Calculated properties

cubic perovskite CsCaF₃ | r2SCAN+rVV10 | net spin moment 0.0 μB/atom
Co2GaGe2 (space group P-3m1) | r²SCAN | crystal density 8.23 g/cm^3 | ΔE vs. competing phases 50 meV per atom | cohesive energy of the solid 4.08 eV atom⁻¹ | DOS(E_F) 0.30 per eV per atom
Tl2IBr (space group Fm-3m) | r2SCAN+rVV10 | crystal density 7.57 g/cm^3 | ΔE vs. competing phases 16 meV per atom | cohesive energy of the solid 2.73 eV atom⁻¹
Rb₂SiH₆ (space group Fm3̄m, cubic) | r2SCAN+rVV10 | net spin moment 0.0 μB/atom